DFT results

Al substituting for Zn in Cu2ZnGeSe4 in I-4 (1 in 4) was studied in DFT-PBEsol, where its energy of substitution equals 0.0 eV.